Calculated properties

orthorhombic SrCO3(100)/orthorhombic SrCaSi(001) junction by r²SCAN+rVV10 → work of separation per unit area 1.14 J/m², d_min (film–substrate) 2.40 Å, interface dipole potential 0.07 eV
I4/mmm Sr4As2O(101) on R-3 ZnSnF6(01-12) by r²SCAN+rVV10 → work of separation per unit area 1.54 J/m², d_min (film–substrate) 2.37 Å, interface dipole potential -3.06 eV
cubic KCl(100)/tetragonal Zr3GeO8(001) junction by r²SCAN+rVV10 → work of separation per unit area 0.30 J/m², d_min (film–substrate) 2.75 Å, interface dipole potential -1.34 eV
cubic VN(100)/tetragonal SnO2(110) junction by r²SCAN+rVV10 (remark: this method failed a lab check: work of separation) → work of separation per unit area 1.62 J/m²